DFT results

With r2SCAN, we obtain for La$_2$Ni$_3$InSi$_4$ (P-4m2, #115) an In 5s electron count per atom (filled states) of 0.9, a mean energy of the filled indium 5s states measured from the Fermi level of -7.27 eV, an In 5p electron count per atom (filled states) of 2.2, a mean energy of the filled indium 5p states measured from the Fermi level of -4.46 eV, a Si 3p electron count per atom (filled states) of 2.9 and a mean energy of the filled silicon 3p states measured from the Fermi level of -3.34 eV.
With r2SCAN, we obtain for Rb2KAgF6 (I4/m) an average Bader volume per Rb atom of 27.1 Å^3, an average Bader volume per K atom of 17.9 Å^3, an average Bader volume per Ag atom of 12.3 Å^3 and an average Bader volume per F atom of 16.6 Å^3.
With r2SCAN+rVV10, we obtain for Ca$_2$Sb (I4/mmm, #139) a C11 of 71.1 GPa, a C12 of 18.1 GPa, a C13 of 19.1 GPa, a C33 of 101 GPa, a C44 of 28.4 GPa and a C66 of 33.8 GPa.
Calculations on La$_2$In$_5$Ga (Amm2, #38) with r2SCAN yield a shear elastic modulus of 29.6 GPa, an elastic modulus (E) of 75.6 GPa, a Poisson ratio of 0.28, a density of 7.28 g/cm3, a modulus of hydrostatic compression of 56.7 GPa and an elastic anisotropy index Aᵁ of 0.68.
With r2SCAN, we obtain for CePt$_4$P$_2$ (Pnma, #62) a Pt–P nearest-neighbor distance of 2.33 Å and a Ce–P nearest-neighbor distance of 3.03 Å.
Calculations on RbPtPb$_2$ (Cmcm, #63) with r2SCAN yield an ω$_p$ of 3.39 eV, an rms band velocity at the Fermi level of 5.76 ×10⁵ m/s, a λ × ρ$_0$ of 25.8 ×10⁻¹⁶ Ω m², an ω$_p$,min of 2.32 eV, a Drude plasma energy (maximum over directions) of 3.94 eV and a resistivity × MFP along the best axis of 18.9 ×10⁻¹⁶ Ω m².
With r2SCAN, we obtain for ZrPdPt4 (Cmcm) a C44 of 102 GPa, a C55 of 116 GPa and a C66 of 120 GPa.
With r2SCAN, we obtain for Ti$_2$NiP (P2$_1$/m, #11) an ω$_p$ of 2.79 eV, an rms band velocity at the Fermi level of 2.67 ×10⁵ m/s, a λ × ρ$_0$ of 18.6 ×10⁻¹⁶ Ω m², an ω$_p$,min of 1.80 eV, a Drude plasma energy (maximum over directions) of 3.91 eV and a resistivity × MFP along the best axis of 10.5 ×10⁻¹⁶ Ω m².
Calculations on Y$_2$Fe$_2$CP$_2$ (C2/m, #12) with r2SCAN yield an electronic density of states at the Fermi level N(E$_F$) of 0.49 per eV per atom.
Calculations on ZnBeTe$_2$ (I-42d, #122) with r2SCAN+rVV10 shifted to the HSE06 gap yield an ordinary refractive index at 589 nm of 2.89 and a refractive index along the c axis at 589 nm of 2.85.
With r2SCAN, we obtain for Rh$_4$Zn$_3$Ga (P4/mmm, #123) an ε$_2$ at 3 eV excluding the intraband (Drude) term of 12 and an ε$_2$ at 5 eV excluding the intraband (Drude) term of 3.9.
With r2SCAN, we obtain for Li2Ti2NiPdGa2 (P-4m2) a theoretical smallest valence-to-conduction band separation at the same k-point of 0.98 eV.
Calculations on La3NiRh2InSn2 (Amm2) with r2SCAN yield a shear elastic modulus of 35.7 GPa, an elastic modulus (E) of 94.8 GPa, a Poisson ratio of 0.33, a density of 8.40 g/cm3, a modulus of hydrostatic compression of 91.4 GPa and an elastic anisotropy index Aᵁ of 0.17.
Calculations on SrV(PO$_4$)$_2$ (P-1, #2) with r2SCAN+U yield a Weiss temperature θ$_W$ of -0.89 K.
With r2SCAN, we obtain for TiNb2Ge (Cmcm) a Ti 3d electron count per atom (filled states) of 2.9, a mean energy of the filled titanium 3d states measured from the Fermi level of -1.56 eV, a Nb 4d electron count per atom (filled states) of 4.3, a mean energy of the filled niobium 4d states measured from the Fermi level of -2.02 eV, a Ge 4s electron count per atom (filled states) of 1.4 and a mean energy of the filled germanium 4s states measured from the Fermi level of -9.11 eV.
Calculations on Ti3VZn2 (Cmmm) with r2SCAN yield a Ti 3d electron count per atom (filled states) of 3.1, a mean energy of the filled titanium 3d states measured from the Fermi level of -1.36 eV, a V 3d electron count per atom (filled states) of 4.0, a mean energy of the filled vanadium 3d states measured from the Fermi level of -1.47 eV, a Zn 3d electron count per atom (filled states) of 9.9 and a mean energy of the filled zinc 3d states measured from the Fermi level of -7.15 eV.
Calculations on Ca$_2$LaSn (P4/mmm, #123) with r2SCAN yield a number of interstitial electrons per formula unit of 0.29.
Calculations on CaLaPd$_4$Ga$_2$ (P-6m2, #187) with r2SCAN yield an ε$_2$ at 0.5 eV excluding the intraband (Drude) term of 93, an ε$_2$ at 0.75 eV excluding the intraband (Drude) term of 39, an ε$_2$ at 1 eV excluding the intraband (Drude) term of 18, an ε$_2$ at 1.25 eV excluding the intraband (Drude) term of 11, an ε$_2$ at 1.5 eV excluding the intraband (Drude) term of 8.9 and an ε$_2$ at 2 eV excluding the intraband (Drude) term of 7.7.
With r2SCAN, we obtain for La$_2$PdAg (P2$_1$/m, #11) a lanthanum 5d density of states at the Fermi energy per eV per lanthanum atom of 1.23, a lanthanum 4f density of states at the Fermi energy per eV per lanthanum atom of 0.12, a palladium 4d density of states at the Fermi energy per eV per palladium atom of 0.12 and a silver 4d density of states at the Fermi energy per eV per silver atom of 0.042.
With r2SCAN shifted to the HSE06 gap, we obtain for K$_3$Sc$_3$TiS$_8$ (R-3m, #166) an ordinary refractive index at 589 nm of 3.06 and a refractive index along the c axis at 589 nm of 2.38.
Calculations on Cu$_5$GaSi (Cmcm, #63) with r2SCAN yield an average volume per atom of 12.5 A^3/atom.
Calculations on Hf$_2$TiAlC (P4/mmm, #123) with r2SCAN yield an EFG tensor eigenvalue V$_{zz}$ for Hf of -54.4 ×10²¹ V/m², a quadrupole asymmetry parameter for hafnium of 0.00, an unsigned quadrupole coupling constant (QCC) of Hf of 4431 MHz, a position of the highest-frequency peak in the hafnium NQR spectrum of 950 MHz, an EFG tensor eigenvalue V$_{zz}$ for Ti of -13.8 ×10²¹ V/m² and a quadrupole asymmetry parameter for titanium of 0.00.
With r2SCAN, we obtain for Sr$_3$Tl$_5$ (Cmcm, #63) an electronic density of states N(E$_F$) with SO coupling of 0.50 per eV per atom.
Calculations on delafossite CuGaO2 (R-3m) with r2SCAN yield an O 2p electron count per atom (filled states) of 5.0 and an occupied O 2p band center relative to the valence band maximum of -4.91 eV.